According to HSEsol, ScV2Ga4 (I4/mmm) has a density of states within about 0.2 eV of the Fermi level of 0.310 states/eV per atom, a shear modulus (Hill average) of 96.84 GPa, a Young's modulus (Hill average) of 237.0 GPa, an elastic constant C11 of 249.4 GPa, an elastic constant C12 of 123.8 GPa and an elastic constant C13 of 62.91 GPa.
According to HSEsol, MoV₂Ge₂ (P4/mbm) ((110) plane strained biaxially by +2%) has a computed band gap of 0.0 eV.
At the GGA-PBEsol level, Ga₂IrLa (Cmcm) shows a volume of 20 Å³/atom.
According to PET-OMat-S (machine-learned potential), Zn₄N₂Se (Cmcm) has a formation energy of 0.1 eV/atom.